Calculated properties

When a sheet of Ag2WSe4 in I-42m (1 layer) is calculated with r²SCAN (remark: doubtful: it includes the strain energy of another functional's geometry), the E$_{form}$ is -0.25 eV/atom.

We ran PBEsol on Nb$_3$Ru$_4$Ga in R$\bar{3}$m and found that its E$_{form}$ is -0.33 eV/atom.

When BaSbO$_2$Cl in Cmcm is calculated with HSE06, the E$_{form}$ is -2.17 eV/atom.

When YScAgCu in P4mm is calculated with r²SCAN+SOC (remark: doubtful: it includes the strain energy of another functional's geometry), the E$_{form}$ is -0.28 eV/atom.

When LiYS$_2$ in I4$_1$/amd is calculated with HSE06, the E$_{form}$ is -2.04 eV/atom.

When monoclinic WO3 in P21/c is calculated with vdW-DF2 (remark: doubtful: it includes the strain energy of another functional's geometry), the E$_{form}$ is -2.47 eV/atom. Experiment gives it a formation enthalpy of -842.7 kJ/mol (monoclinic, 298 K).

When Ti$_6$AuAs$_2$ in P$\bar{6}$2m is calculated with r²SCAN+D3(BJ)-ATM+SOC (remark: doubtful: it includes the strain energy of another functional's geometry), the E$_{form}$ is -0.73 eV/atom.

We ran LDA on Nb$_3$W$_6$TaMo$_2$ in Immm (remark: doubtful: it includes the strain energy of another functional's geometry) and found that its E$_{form}$ is -0.07 eV/atom.

We ran SCAN+rVV10 on a two-dimensional structure of Mn$_2$GeI$_6$ in P$\bar{3}$1m (1 layer) (remark: not the ground state; doubtful: it includes the strain energy of another functional's geometry) and found that its E$_{form}$ is -0.79 eV/atom.

When CaTiN$_2$ in Pmmn is calculated with optB88-vdW (remark: doubtful: it includes the strain energy of another functional's geometry), the E$_{form}$ is -1.66 eV/atom.

We ran MS-B86bl on RhCoCuAl$_3$ in Amm2 (remark: doubtful: it includes the strain energy of another functional's geometry) and found that its E$_{form}$ is -0.66 eV/atom.

We ran MS0 on HfNb2Sb in Cmcm and found that its E$_{form}$ is -0.34 eV/atom.

We ran r²SCAN on Cu$_3$Ag$_6$Pd$_3$Sn$_4$ in Cm and found that its E$_{form}$ is -0.07 eV/atom.

We ran rev-vdW-DF2 on a two-dimensional structure of Sn$_2$PtSe$_6$ in R$\bar{3}$ (1 layer) and found that its E$_{form}$ is -0.33 eV/atom.

We ran LDA on tetragonal AgTaO$_3$ (remark: doubtful: it includes the strain energy of another functional's geometry) and found that its E$_{form}$ is -2.27 eV/atom.

We ran PBEsol on ordered Hf$_{0.5}$Ti$_{0.5}$N in P6$_3$/mmc and found that its E$_{form}$ is -1.86 eV/atom.

When Ru$_{11}$Rh$_3$ in P3m1 is calculated with TPSS (remark: doubtful: it includes the strain energy of another functional's geometry), the E$_{form}$ is 0.00 eV/atom.

We ran r²SCAN on VRuCoGa in P4mm (remark: doubtful: it includes the strain energy of another functional's geometry) and found that its E$_{form}$ is -0.35 eV/atom.

We ran HSE06 on Zr$_2$BiO$_2$ in I4/mmm (remark: doubtful: it includes the strain energy of another functional's geometry) and found that its E$_{form}$ is -2.30 eV/atom.

When ordered Al$_2$Se$_{0.5}$S$_{2.5}$ in Cm is calculated with rVV10, the E$_{form}$ is -1.14 eV/atom.

We ran PBEsol on Hf$_4$Pt$_4$Zn$_3$Cd in P$\bar{1}$ and found that its E$_{form}$ is -0.80 eV/atom.

When SrGa$_2$O$_4$ in Fd$\bar{3}$m is calculated with PBEsol, the E$_{form}$ is -2.10 eV/atom.

When Ag$_3$Pd$_2$Sn in C2 is calculated with PET-MAD-S 1.6 (machine-learned potential), the E$_{form}$ is -0.13 eV/atom.

When HfSnSe$_2$Te$_2$ in C2/m is calculated with LDA (remark: doubtful: it includes the strain energy of another functional's geometry), the E$_{form}$ is -0.63 eV/atom.